First-principles data

Crystal & System & Functional & Remark & log10 of the high-pressure-limit unimolecular rate constant k∞ in s⁻¹ at 200 °C & log10 of the high-pressure-limit unimolecular rate constant k∞ in s⁻¹ at 300 °C & log10 of the high-pressure-limit unimolecular rate constant k∞ in s⁻¹ at 400 °C \\
\hline
gas-phase reaction Ti(OMe)3(OtBu) → Ti(OH)(OMe)3 + Me2C=CH2 & - & transition-state theory on PBE0-D3(BJ) & not checked against measurements & -11.1 & -6.8 & -3.7 \\
gas-phase reaction Si(NEt2)4 → Si(NHEt)(NEt2)3 + C2H4 & - & transition-state theory on r2SCAN-D4//PBE0-D3(BJ) & not checked against measurements & -17.4 & -12.0 & -8.1 \\
gas-phase reaction AsH2(OEt) → AsH2(OH) + C2H4 & - & transition-state theory on PBE0-D3(BJ) & not checked against measurements & -14.3 & -9.3 & -5.8 \\
the gas-phase reaction ZnCl(StBu) → ZnCl(SH) + Me2C=CH2 & - & transition-state theory on PBE0-D3(BJ) & not checked against measurements & -8.6 & -4.5 & -1.7 \\
the gas-phase reaction GaH2(NHMe) → GaH + MeNH2 & - & transition-state theory on r2SCAN-D4//PBE0-D3(BJ) & not checked against measurements & -13.2 & -8.5 & -5.3 \\
gas-phase reaction Sb(NEtMe)3 → Sb(NHMe)(NEtMe)2 + C2H4 & - & transition-state theory on ωB97M-V//PBE0-D3(BJ) & not checked against measurements & -16.0 & -10.9 & -7.3 \\
gas-phase reaction GaH2(NEt2) → GaH + HNEt2 & - & transition-state theory on ωB97M(2)//PBE0-D3(BJ) & not checked against measurements & -14.3 & -9.4 & -6.0 \\
gas-phase reaction Ge(OEt)2 → GeH(OEt) + MeCHO & - & transition-state theory on ωB97M(2)//ωB97M-V & not checked against measurements; the saddle lies below the separated products & -3.8 & -0.8 & 1.4 \\
gas-phase reaction TaF4(NEtMe) → TaF4(NHMe) + C2H4 & - & transition-state theory on CCSD(T)//PBE0-D3(BJ) & not checked against measurements & -19.0 & -13.3 & -9.2 \\
gas-phase reaction V(NtBu)(OiPr)3 → V(NtBu)(OH)(OiPr)2 + propene & - & transition-state theory on ωB97M(2)//PBE0-D3(BJ) & not checked against measurements & -14.4 & -9.4 & -5.8 \\
the gas-phase reaction SeH(vinyl) → SeH2 + C2H2 & - & transition-state theory on r2SCAN-D4//PBE0-D3(BJ) & not checked against measurements & -20.2 & -14.1 & -9.8 \\
gas-phase reaction SiH3(NSi2H6) → SiH(NSi2H6) + H2 & NSi2H6: disilylamido & transition-state theory on r2SCAN-D4//PBE0-D3(BJ) & not checked against measurements & -12.9 & -8.1 & -4.8 \\
gas-phase reaction SiMe3(nPr) → SiHMe3 + propene & - & transition-state theory on ωB97M-V//PBE0-D3(BJ) & not checked against measurements & -26.6 & -19.6 & -14.7 \\
the gas-phase reaction B(NEt2)3 → B(NHEt)(NEt2)2 + C2H4 & - & transition-state theory on ωB97M(2)//PBE0-D3(BJ) & not checked against measurements & -19.2 & -13.4 & -9.3 \\
the gas-phase reaction PH2Et → PH3 + C2H4 & - & transition-state theory on ωB97M(2)//PBE0-D3(BJ) & not checked against measurements & -20.3 & -14.3 & -10.1 \\
gas-phase reaction TaCl4(NEtMe) → TaHCl4 + MeN=CHMe & - & transition-state theory on r2SCAN-D4//PBE0-D3(BJ) & not checked against measurements; the saddle lies below the separated products & -4.5 & -1.4 & 0.7 \\